Simulation summary

- PtCoO2 (R-3m): r²SCAN+SOC electronic density of states near the Fermi level (within about 0.2 eV) 0.113 states/eV per atom
- Y$_{3}$B$_{2}$ (R$\bar{3}$m): r²SCAN+D3(BJ) E$_{f}$ 0.06 eV atom⁻¹
- AlScZr2 (Pmm2): HSE06 computed band gap 0.00 eV
- MgAl$_{2}$TiO$_{6}$ (R3): AM05 (remark: doubtful) CBM effective mass 4.06 m_0